Within r²SCAN, Yb2O2(CN2) [P-3m1, trigonal] is found to have a principal EFG component Vzz at the N site of 1.63 ×10²¹ V/m², a ηQ(N) of 0.00, a magnitude of CQ(N) of 0.804 MHz and a highest nuclear quadrupole resonance frequency of nitrogen of 0.603 MHz. Ti3GeC2 [P63/mmc, hexagonal] was studied in r²SCAN, where its plasma energy ħω_p equals 4.26 eV, its RMS Fermi velocity equals 5.10 ×10⁵ m/s, its electrical resistivity times electron MFP equals 15.6 ×10⁻¹⁶ Ω m², its lowest plasma frequency ωp equals 4.03 eV, its max. plasma freq. equals 4.37 eV and its resistivity × MFP along the best axis equals 14.9 ×10⁻¹⁶ Ω m². Within r²SCAN, Mn3GeN [Cmcm, orthorhombic] is found to have an electronic density of states at the Fermi level N(EF) of 0.35 per eV per atom. Within r²SCAN, the yttrium copper zinc germanide Y2Cu4ZnGe3 [P-4m2, tetragonal] is found to have an unscreened plasma energy of the conduction electrons of 4.96 eV, a smallest eigenvalue of the unscreened plasma frequency tensor of 4.45 eV, a position of the lowest plasmon resonance of 15.22 eV, a localised surface plasmon Q factor (−ε1/ε2) for 633 nm light of 0.00, a percentage of solar radiation absorbed by an opaque slab of 41 % and a daylight transmittance of a 10 nm film of 32 %. the aluminum vanadium molybdenum oxide AlVMoO6 [P42nm, tetragonal] was studied in r²SCAN+U, where its principal EFG component Vzz at the Al site equals -1.13 ×10²¹ V/m², its ηQ(Al) equals 0.62, its magnitude of CQ(Al) equals 4.01 MHz, its highest nuclear quadrupole resonance frequency of aluminum equals 1.13 MHz, its principal EFG component Vzz at the V site equals 5.37 ×10²¹ V/m² and its ηQ(V) equals 0.03. the thallium silver bismuth bromide Tl2AgBiBr6 [P21/c, monoclinic] was studied in r²SCAN+rVV10, where its mean atoms-in-molecules (AIM) basin volume for Tl equals 31.1 Å^3, its mean atoms-in-molecules (AIM) basin volume for Ag equals 19.5 Å^3, its mean atoms-in-molecules (AIM) basin volume for Bi equals 21.9 Å^3 and its mean atoms-in-molecules (AIM) basin volume for Br equals 35.7 Å^3. WMn2Pt9 [P4/mmm] was studied in r²SCAN, where its electronic density of states at the Fermi level N(EF) equals 0.54 per eV per atom. HgZrI2 [R3m] was studied in r²SCAN+rVV10 shifted to the HSE06 gap, where its theoretical energy difference ΔE (absorption onset minus band gap) equals 0.77 eV, its optical absorption edge at 10 μm⁻¹ (direct transitions only) equals 1.71 eV, its absorption coefficient at 589 nm from direct transitions equals 56 per μm and its ideal solar cell efficiency for a 0.5 μm thick absorber with direct absorption only equals 12.6 %. Within r²SCAN+rVV10, C6H6CeNO8S [P-1, triclinic] is found to have a 2p orbital population per N atom (occupied states) of 2.1, a nitrogen 2p band centre (filled states only, valence band top at zero) of -8.77 eV, a 1s orbital population per H atom (occupied states) of 0.5, a hydrogen 1s band centre (filled states only, valence band top at zero) of -8.56 eV, a 5d orbital population per Ce atom (occupied states) of 1.1 and a cerium 5d band centre (filled states only, valence band top at zero) of -6.75 eV. Within r²SCAN+U, the sodium nickel plutonium oxide Na2NiPuO6 [P21/c, monoclinic] is found to have a local magnetic moment on Ni of 1.05 μB and a local magnetic moment on Pu of 1.23 μB. Within r²SCAN+rVV10, U(HPO3)2 [P-3m1] is found to have an effective hole mass parallel to the ab plane of 31 m_e. L12 ScIr3 [Pm-3m, cubic] was studied in r²SCAN, where its average partial charge on scandium by Bader partitioning equals 1.64 e and its average partial charge on iridium by Bader partitioning equals -0.55 e.